Simulation summary

ZnPd₂Ti (I4/mmm, tetragonal) | DFT (PBEsol) (remark: doubtful: the average over energy may be far from the value at the Fermi level itself, and can even change the other way) | near-Fermi-level density of states (DOS, window half-width ≈ 0.4 eV) 0.715 states/eV per atom
AuMn₃Ta₂ (P6₃/mmc, hexagonal) | hybrid DFT (HSE06) | near-Fermi-level density of states (DOS, window half-width ≈ 0.4 eV) 0.538 states/eV per atom
LaMg₄Ba₃ (P4/mmm, tetragonal), Y substitutional on La, substituted fraction x = 1/4 | r²SCAN+D3(BJ)-ATM | near-Fermi-level density of states (DOS, window half-width ≈ 0.4 eV) 0.933 states/eV per atom
MgV6P4 (P-6m2), Se substituting for P (6-fold site), 1 in 12 | hybrid DFT (HSE06) | near-Fermi-level density of states (DOS, window half-width ≈ 0.4 eV) 0.559 states/eV per atom
Au₃O₂ (R-3m, rhombohedral) | AM05 | near-Fermi-level density of states (DOS, window half-width ≈ 0.4 eV) 0.440 states/eV per atom
AuIrV₆ (Pm-3, cubic), neutral vacancy on the Au sublattice, supercell of 32 atoms | DFT (r2SCAN) | near-Fermi-level density of states (DOS, window half-width ≈ 0.4 eV) 1.071 states/eV per atom
TiRhCu (I4mm), neutral Ti vacancy, 27-atom cell | DFT (r2SCAN) | near-Fermi-level density of states (DOS, window half-width ≈ 0.4 eV) 0.545 states/eV per atom
BaNi2Cu3 (Cmcm), neutral O interstitial, 24-atom cell | hybrid DFT (HSE06) | near-Fermi-level density of states (DOS, window half-width ≈ 0.4 eV) 0.351 states/eV per atom
Al₄CuAg₂ (R3m, rhombohedral), In substitutional on Al (next to 3 Ag, 6 Al and 3 Cu), substituted fraction x = 1/16 | SOGGA | near-Fermi-level density of states (DOS, window half-width ≈ 0.4 eV) 0.346 states/eV per atom
GaAu₂Sr (P6₃/mmc, hexagonal), Ag substitutional on Au, substituted fraction x = 1/16 | mBEEF | near-Fermi-level density of states (DOS, window half-width ≈ 0.4 eV) 0.434 states/eV per atom
BiSn₂In₉ (P4/mmm, tetragonal) | rMS-RPBEl | near-Fermi-level density of states (DOS, window half-width ≈ 0.4 eV) 0.500 states/eV per atom
Y4CSb2 (Fmmm) | r²SCAN+SOC | near-Fermi-level density of states (DOS, window half-width ≈ 0.4 eV) 0.691 states/eV per atom
ZrHfO (P3m1, trigonal), neutral Zr-on-Hf antisite, supercell of 27 atoms | v2-sregTM | near-Fermi-level density of states (DOS, window half-width ≈ 0.4 eV) 0.298 states/eV per atom
VWS₄ (P-3m1, trigonal), Cr substitutional on vanadium, substituted fraction x = 1/6 | rVV10 | near-Fermi-level density of states (DOS, window half-width ≈ 0.4 eV) 0.267 states/eV per atom | degree of spin polarisation around EF -38.57 % | total spin moment per cell 4.408 Bohr magnetons | maximum local spin moment 1.376 Bohr magnetons
ZnNi₁₄Nb (P4/mmm, tetragonal) | DFT (PBEsol) | near-Fermi-level density of states (DOS, window half-width ≈ 0.4 eV) 1.339 states/eV per atom | degree of spin polarisation around EF -40.81 % | maximum local spin moment 0.725 Bohr magnetons
Ga₄Zn₃Ca₂Si (P-4m2, tetragonal) | DFT (PBEsol) | near-Fermi-level density of states (DOS, window half-width ≈ 0.4 eV) 0.252 states/eV per atom
HfTiGaC (P-3m1), Si substituting for C (next to 6 Ti), 1 in 8 | DFT (r2SCAN) | near-Fermi-level density of states (DOS, window half-width ≈ 0.4 eV) 0.360 states/eV per atom
NbRuIr2 (P4/mmm), neutral Nb-on-Ru antisite, 32-atom cell | r²SCAN+D3(BJ)+SOC | near-Fermi-level density of states (DOS, window half-width ≈ 0.4 eV) 0.656 states/eV per atom
BaIrS2 (Cmcm) | vdW-DF-cx | near-Fermi-level density of states (DOS, window half-width ≈ 0.4 eV) 0.507 states/eV per atom
CuAu₆V (Pmmm, orthorhombic), Zn substitutional on Cu, substituted fraction x = 1/4 | DFT (r2SCAN) (remark: doubtful: the cells may be in different spin or electronic states, so their differences needn't come from the stated change) | near-Fermi-level density of states (DOS, window half-width ≈ 0.4 eV) 0.566 states/eV per atom
GaAuPt₆ (P4/mmm, tetragonal) | AM05 | near-Fermi-level density of states (DOS, window half-width ≈ 0.4 eV) 0.878 states/eV per atom
Al₆Co₅Fe (Cmmm, orthorhombic) | DFT (PBEsol) | near-Fermi-level density of states (DOS, window half-width ≈ 0.4 eV) 0.447 states/eV per atom
Al₃CuPt₄Sr₂ (P-4m2, tetragonal), neutral Al-on-Pt antisite (site 2 of 3), supercell of 30 atoms | hybrid DFT (HSE06) | near-Fermi-level density of states (DOS, window half-width ≈ 0.4 eV) 0.337 states/eV per atom
Zn₈PtCa₃ (R-3m, rhombohedral) | HISS | near-Fermi-level density of states (DOS, window half-width ≈ 0.4 eV) 0.333 states/eV per atom
Nb₅SrO₈ (P4/m, tetragonal), Ta substitutional on Nb (4-fold site), substituted fraction x = 1/10 | hybrid DFT (HSE06) | near-Fermi-level density of states (DOS, window half-width ≈ 0.4 eV) 0.124 states/eV per atom
Y2RuNi (Fm-3m), neutral Ru vacancy, 32-atom cell | WC | near-Fermi-level density of states (DOS, window half-width ≈ 0.4 eV) 0.617 states/eV per atom
D019 Co₃Mo | r²SCAN+rVV10 | near-Fermi-level density of states (DOS, window half-width ≈ 0.4 eV) 0.697 states/eV per atom | degree of spin polarisation around EF 2.72 % | maximum local spin moment 0.800 Bohr magnetons
Nb₂ZrP (Cmcm, orthorhombic), neutral P-on-Nb antisite, supercell of 24 atoms | hybrid DFT (HSE06) | near-Fermi-level density of states (DOS, window half-width ≈ 0.4 eV) 0.355 states/eV per atom
SnNb₄C₂S (P-6m2, hexagonal), neutral C-on-S antisite, supercell of 32 atoms | hybrid DFT (HSE06) | near-Fermi-level density of states (DOS, window half-width ≈ 0.4 eV) 0.360 states/eV per atom
SrCa2Au (P4/mmm), neutral Ca vacancy, 32-atom cell | hybrid DFT (HSE06) | near-Fermi-level density of states (DOS, window half-width ≈ 0.4 eV) 0.744 states/eV per atom
Ti₅Si₄ (P4₁2₁2, tetragonal) | DFT-LDA | near-Fermi-level density of states (DOS, window half-width ≈ 0.4 eV) 0.654 states/eV per atom
FeRuBa₂O₆ (Fm-3m, cubic), Ir substitutional on Fe, substituted fraction x = 1/4 | vdW-DF-C09 (remark: not the ground state) | near-Fermi-level density of states (DOS, window half-width ≈ 0.4 eV) 0.488 states/eV per atom | degree of spin polarisation around EF 30.61 % | total spin moment per cell 23.24 Bohr magnetons | maximum local spin moment 3.535 Bohr magnetons